cleavage of AlCl2I* into AlClI* and Cl* on the Al/Cu-terminated (101) surface of θ-phase CuAl2
functional: rev-vdW-DF2
Al-Cl bond length in the transition state (breaking bond): 3.05 Å
imaginary frequency of the transition state (magnitude, rigid slab): 83 cm-1
Bader charge on the adsorbate in the transition state (net): -0.42 e
zero-point energy contribution to the forward activation barrier: -0.01 eV

reaction AlCpCl2* → AlCpCl* + Cl* on Al-terminated NiAl(100)
functional: rev-vdW-DF2
Al-Cl bond length in the transition state (breaking bond): 3.20 Å
imaginary frequency of the transition state (magnitude, rigid slab): 65 cm-1
Bader charge on the adsorbate in the transition state (net): -3.41 e
zero-point energy contribution to the forward activation barrier: -0.01 eV

the reaction Al(CH3CH(CH2)CH3)2Cl* → Al(CH3CH(CH2)CH3)2* + Cl* on Al/Ru-terminated RuAl(110)
functional: rev-vdW-DF2
Al-Cl bond length in the transition state (breaking bond): 2.95 Å
imaginary frequency of the transition state (magnitude, rigid slab): 72 cm-1
Bader charge on the adsorbate in the transition state (net): 0.02 e
zero-point energy contribution to the forward activation barrier: -0.02 eV